First-principles data

Within r2SCAN, BaNb2O6 [Pbam] is found to have a ΔH_f of -3.12 eV/atom.
Within r2SCAN+D4, Th2Y [No. 164] is found to have a net magnetic moment μ of 0.00 μ_B/atom.
Within r2SCAN, a Zn2AuZr(100) slab [No. 63] is found to have a WF of 4.44 eV.
Within r2SCAN, the (001) surface of NaSrTa2O6 [Cmmm] is found to have a γ_surf of 1.26 J m⁻².
Within r2SCAN+U, a Mo2MgO7(001) slab [No. 14] (on: cation) is found to have a cation-site NH3 adsorption energy of -0.88 eV.
AgRbS3 [No. 15] was studied in DD-r2SCANH with spin-orbit coupling, where its theoretical energy gap equals 2.60 eV.
V7RuSr16O32 [No. 123] was studied in r2SCAN+U, where its maximum local magnetic moment equals 1.10 μB and its μ_0M equals 0.02 T.
Within r2SCAN, an Al8Ge(301) slab [No. 139] is found to have a γ_surf of 0.84 J m⁻².